Calculated properties

Formula  Symmetry  Case  Method  Electron affinity [eV]  lab value
SnCO4(100) surface  I-4, #82  9.7-Å-thick slab  PBE+D3  6.44  -
GaAlAsSb(11-20) surface  R3m, #160  10.6-Å-thick slab  HSE06@PBE  4.06  -
R-Nb2O5(100) surface  C2/m, #12  6.4-Å-thick slab  RPBE  3.67  Nb2O5 (phase not stated): electron affinity = 4.33 eV
scandium aluminum nitride Sc5AlN6  C2/m, #12  (100) facet, 6.7-Å-thick slab  PBE  2.79  -
PbSe  -  (001) film, about 9 Å thick, with Ba for the outermost Pb  MS2  2.29  -
CdI2-type NiO2  -  two-dimensional (2D) nanosheet, thickness of 4 layers  HSEsol  7.13  -
BN  P-6m2, #187  two-dimensional (2D) nanosheet, layer number N = 1  LDA  1.71  BN (cubic, F-43m): electron affinity = -0.3 eV
GeSi2  P-3m1  (11-20) surface, 3.9 Å film, hydrogen-capped  LDA  3.07  -